Simulation summary

gallium at the Σ5 (310)[001] symmetric tilt grain boundary in fcc copper (replacing copper 1.1 Å from the grain-boundary plane, one solute atom for every 0.81 nm²) was studied in DFT (r2SCAN) (remark: this method missed its lab check), where its dopant or impurity segregation energy, bulk Cu substitutional site as zero (negative if trapped) equals -0.19 eV.